First-principles data

hydroxylated α-cristobalite SiO2(101) (single silanols, 4.9 OH/nm²), band of the bend of OH bonded to Si (mixed with the Si-O stretch of O bonded to Mg and Si; one mode per cell) at the reacting site after the step O-SiMe3* + MgCp2 → O-Mg(C5H5)* + Si(C5H5)Me3 (earlier: SiMe3(NMe2) binds at O-H and loses NMe2 as HNMe2), 1.6 nm² cell by DFT-PBEsol (remark: not checked against measurements; the product may have lower forms; rough, from few k-points) => in-plane IR intensity per cell (x + y) 21 km/mol
bare Si(001)-2×1, band of the antisymmetric Ge-H stretch of GeH2 bonded to Ge and Si (one mode per cell) at the reacting site after the step Ge2H6(g) → Ge2H5* + H* (at neighbouring atoms of two dimers in one row (bare Si and bare Si)), 2.4 nm² cell by rev-vdW-DF2 (remark: not checked against measurements; the product may have lower forms) => absolute IR intensity A per cell (E-field perpendicular to the surface) 4.9 km/mol